PBEsol ΔSCF on r2SCAN+rVV10 geometries gives a C atom (in C4H11HfO3; bonded to 3 H and C; one of 2 alike) of the adsorbed product of the step O-Hf(OEt)3* + H2O → O-Hf(OH)(OEt)2* + EtOH (earlier: Hf(OEt)4 monomer binds at O-H and loses OEt as EtOH) on α-cristobalite SiO2(101) with 4.9 single silanols per nm² (coverage 0.61 per nm²) (remark: its lab check passed, but had no case like this; the product may have lower forms) a C 1s BE (vs. E_vac of the adsorbate-free surface, one-point calibration to experiment) of 290.24 eV. r2SCAN+rVV10 predicts that the reaction aniline → C6H6N* + H* (by C-H scission) on clean ruthenium (0001) surface (1.01 nm² cell) (remark: not checked against measurements) has an E(adsorbed products) − E(separated reactants) of -3.14 eV. ωB97M-V/C-PCM//B3LYP-D4 predicts that the aqueous Al(OH)2(H2O)-NHAl(OH)2(H2O) + H2PO4⁻ reaction (Al–N cleavage, AlN cluster model) (3 further explicit waters, etchant at 1 mol/L, a path on which the metal first binds the new group) (remark: this method missed its lab check; the metal has fewer neighbors than in many solids, so may react far more easily than its film; the metal may hold too few waters; ωB97M-V's barriers on metals are below measured ones; forms with a further bridge, which can be much lower, were left out) has an effective activation Gibbs energy at 25 °C (maximum rise above the lowest preceding minimum, reactants included) of 33.1 kJ/mol and a log10(k_Eyring/s⁻¹) per bond at 25 °C with 1 mol/L etchant of 7.0. transition-state theory on r2SCAN-D4//ωB97M-V predicts that the gas-phase reaction HfCl3(OiPr) → HfHCl3 + Me2CO (remark: not checked against measurements; the saddle lies below the separated products) has a decadic logarithm of k∞ in s⁻¹ at a temperature of 200 °C of -10.1, a decadic logarithm of k∞ in s⁻¹ at a temperature of 300 °C of -5.1 and a decadic logarithm of k∞ in s⁻¹ at a temperature of 400 °C of -2.0. HSE06 ΔSCF on r2SCAN+rVV10 geometries predicts that an I atom (in H2ISi; bonded to Si) of the adsorbed product of the step Si-H* + SiH2I2 → Si-SiH2I* + HI on Si(100)-(2×1), with one H on each dimer atom (coverage 0.85 per nm²) (remark: its lab check passed, but had no case like this; the product may have lower forms) has an I 3d5/2 BE (vs. E_vac of the adsorbate-free surface, one-point calibration to experiment) of 624.78 eV. harmonic transition-state theory on optB88-vdW//rev-vdW-DF2 predicts that the reaction Ir(MeCp)(cod)* → Ir(cyclo[C(CH2)CHCHCHCH])(cod)* + H* on Ir(111) precovered with 0.6 (MeCp) per nm² (1.61 nm² cell, cod: 1,5-cyclooctadiene) (remark: the same calculation in rev-vdW-DF2 missed its lab check on clean surfaces' barriers; any barrier to entering the layer is left out; may be too fast, as any rise to the separated fragments isn't counted) has a log10 of the reactive sticking probability at 300 °C, assuming no blocking by the layer of -0.8. r2SCAN ΔSCF gives an In atom (with a share of the trapped electrons; neighbours O at 2.06, 2.21, 2.23, 2.31 and 2.33 Å; nearest metal In at 2.74 Å; 2.71 Å from the defect) at interstitial H (charge -1; as a hydroxyl; nearest metals Zn at 2.6 Å, In at 2.7 Å, In at 2.7 Å, Ga at 3.0 Å and Ga at 3.3 Å) in amorphous InGaZnO4 of low density (5.24 g/cm³) (remark: not checked against measurements; a learned potential made the glass; metals trap two of the electrons, and in HSE06 such forms are almost never as stable as charge +1; includes a lasting rearrangement of the glass; without the cell's charged background, about 0.2 eV higher per unit of positive charge) a XPS chemical shift ΔEb of the In 3d level relative to its mean in the defect-free film of -0.42 eV. r2SCAN+rVV10//rev-vdW-DF2 gives the reaction CH3CH(CH2)NC(CH3)O* + O* → CH3CH(CH)NC(CH3)O* + OH* on the Co(0001) surface (remark: not checked against measurements) a reaction energy with each species adsorbed separately of 0.12 eV.